First-principles data

At the r2SCAN level, chalcopyrite AlCuSe2 (I-42d) (temperature: 600, carriers: holes, doping: 19) shows an AMSET p-type PF_best/PF_worst at 600 K and the optimal doping for the best axis of 1.1, a ZT_max (p-type, T = 600 K, κ_ph assumed) of 0.56, a deformation potential E_def of the valence band of 0.9 eV, an ε_∞ (AMSET input) of 7.0, an ε_s (AMSET input) of 8.9 and an effective PO phonon energy ħω_PO of 40 meV.